{"compound": "BH2OC(CH3)(CHC(CH3)(O)) adsorbed on the Rh(100) surface", "method": "detailed balance with unit sticking on optB88-vdW//rev-vdW-DF2", "remark": "the same calculation in rev-vdW-DF2 missed its lab check on binding energies; a lower, chelated state may have been missed; some starts fell apart, so it may be short-lived", "log10(k_d/s⁻¹) for desorption at 200 °C": -4.2, "log10(k_d/s⁻¹) for desorption at 300 °C": -0.2, "log10(k_d/s⁻¹) for desorption at 400 °C": 2.6}
{"compound": "Ru(dmpd)2 adsorbed on Ru(0001)", "system": "dmpd: 2,4-dimethylpentadienyl", "method": "detailed balance with unit sticking on r2SCAN+rVV10//rev-vdW-DF2", "remark": "the same calculation in rev-vdW-DF2 missed its lab check on binding energies", "log10(k_d/s⁻¹) for desorption at 200 °C": -3.9, "log10(k_d/s⁻¹) for desorption at 300 °C": -0.2, "log10(k_d/s⁻¹) for desorption at 400 °C": 2.4}
{"compound": "Si2H6 on the Si/Ti-terminated (0001) surface of Ti5Si3", "method": "detailed balance with unit sticking on r2SCAN+rVV10//rev-vdW-DF2", "remark": "the same calculation in rev-vdW-DF2 missed its lab check on binding energies; run without spin, with rev-vdW-DF2's change with spin added; the program warned about an electronic state", "log10(k_d/s⁻¹) for desorption at 200 °C": -11.4, "log10(k_d/s⁻¹) for desorption at 300 °C": -6.5, "log10(k_d/s⁻¹) for desorption at 400 °C": -3.1}
{"compound": "CH3NH2 on Al-terminated NiAl(100)", "method": "detailed balance with unit sticking on r2SCAN+rVV10//rev-vdW-DF2", "remark": "the same calculation in rev-vdW-DF2 missed its lab check on binding energies", "log10(k_d/s⁻¹) for desorption at 200 °C": 0.6, "log10(k_d/s⁻¹) for desorption at 300 °C": 3.4, "log10(k_d/s⁻¹) for desorption at 400 °C": 5.3}
{"compound": "TaCp(CO)4 adsorbed on N-terminated ε-TaN(10-11)", "method": "detailed balance with unit sticking on RPBE//rev-vdW-DF2", "remark": "the same calculation in rev-vdW-DF2 missed its lab check on binding energies", "log10(k_d/s⁻¹) for desorption at 200 °C": 7.1, "log10(k_d/s⁻¹) for desorption at 300 °C": 9.3, "log10(k_d/s⁻¹) for desorption at 400 °C": 10.9}
{"compound": "CH3C(CH2)OH adsorbed on Al/Cu-terminated η2-CuAl(001) (axes b < c < a)", "method": "detailed balance with unit sticking on r2SCAN+rVV10//rev-vdW-DF2", "remark": "the same calculation in rev-vdW-DF2 missed its lab check on binding energies", "log10(k_d/s⁻¹) for desorption at 200 °C": -0.6, "log10(k_d/s⁻¹) for desorption at 300 °C": 2.7, "log10(k_d/s⁻¹) for desorption at 400 °C": 5.0}
{"compound": "Al(MeCp)I2 adsorbed on Al-terminated D023-ZrAl3(110)", "method": "detailed balance with unit sticking on RPBE//rev-vdW-DF2", "remark": "the same calculation in rev-vdW-DF2 missed its lab check on binding energies; some starts fell apart, so it may be short-lived", "log10(k_d/s⁻¹) for desorption at 200 °C": 8.0, "log10(k_d/s⁻¹) for desorption at 300 °C": 9.7, "log10(k_d/s⁻¹) for desorption at 400 °C": 10.9}
{"compound": "SiBr2I2 on (110)-oriented tetragonal MoSi2 with a mixed Mo/Si terminating layer", "method": "detailed balance with unit sticking on r2SCAN+rVV10//rev-vdW-DF2", "remark": "the same calculation in rev-vdW-DF2 missed its lab check on binding energies", "log10(k_d/s⁻¹) for desorption at 200 °C": -12.1, "log10(k_d/s⁻¹) for desorption at 300 °C": -7.0, "log10(k_d/s⁻¹) for desorption at 400 °C": -3.5}
{"compound": "Mo(PF3)6 on Si-terminated Mo3Si(110)", "method": "detailed balance with unit sticking on optB88-vdW//rev-vdW-DF2", "remark": "the same calculation in rev-vdW-DF2 missed its lab check on binding energies", "log10(k_d/s⁻¹) for desorption at 200 °C": 10.9, "log10(k_d/s⁻¹) for desorption at 300 °C": 12.0, "log10(k_d/s⁻¹) for desorption at 400 °C": 12.8}
{"compound": "CH3CHCH2 on the Al/Ru-terminated (110) surface of RuAl", "method": "detailed balance with unit sticking on r2SCAN+rVV10//rev-vdW-DF2", "remark": "the same calculation in rev-vdW-DF2 missed its lab check on binding energies; the slab's lower magnetic state isn't used", "log10(k_d/s⁻¹) for desorption at 200 °C": 1.2, "log10(k_d/s⁻¹) for desorption at 300 °C": 4.0, "log10(k_d/s⁻¹) for desorption at 400 °C": 6.0}
{"compound": "CH3N(CH3)CH2CHCH2 adsorbate on a Ni/Si-terminated NiSi(010) slab (bulk axes b < a < c)", "method": "detailed balance with unit sticking on r2SCAN+rVV10//rev-vdW-DF2", "remark": "the same calculation in rev-vdW-DF2 missed its lab check on binding energies", "log10(k_d/s⁻¹) for desorption at 200 °C": -15.2, "log10(k_d/s⁻¹) for desorption at 300 °C": -9.0, "log10(k_d/s⁻¹) for desorption at 400 °C": -4.7}